formula & case & functional & remark & lowest principal static permittivity & middle principal static permittivity & highest principal static permittivity \\
\hline
halite-structure MgO with 2 Al on the Mg sublattice and 2 N on the O sublattice, 16 formula units per cell & lowest arrangement found, stress-free, space group Fmmm, pseudocubic axes a ≤ b ≤ c, single domain at 0 K and fixed strain & DFT (PBEsol) & the same calculation in r2SCAN+rVV10 missed its lab check; r2SCAN+rVV10 misses the rise in permittivity seen in real (Be,Mg)O films & 12.4 & 13.0 & 13.3 \\
BaTiO$_{3}$–BaZrO$_{3}$ perovskite superlattice with (111) orientation & alternating 3 and 1 cation layers, zero stress, P1, pseudocubic a ≤ b ≤ c, monodomain at 0 K, clamped & DFT (PBEsol) & the same calculation in r2SCAN+rVV10 missed its lab check; functionals give different space groups; the cell is polar, so this may be a frozen ferroelectric's response & 56.2 & 105 & 195 \\
RP-type layered perovskite Ca$_{4}$Zr$_{3}$O$_{10}$ & single-domain P21/c phase at 0 K, (001) thin film with -2% in-plane biaxial strain, axes as in the undistorted RP cell, a ≤ b, strain held fixed & DFT-LDA & not checked against measurements; the Ruddlesden-Popper cell can't hold tilts that may lower it & 23.0 & 27.8 & 45.8 \\
(Y, F) co-substituted perovskite SrZrO$_{3}$ (1 Y on Zr sites and 1 F on O sites per 8 formula units) & lowest-energy configuration found, zero stress, space group P1, pseudocubic axes a ≤ b ≤ c, single-domain response at 0 K and constant strain & DFT-LDA & the same calculation in r2SCAN+rVV10 missed its lab check; the cell is polar, so this may be a frozen ferroelectric's response & 28.0 & 28.5 & 35.5 \\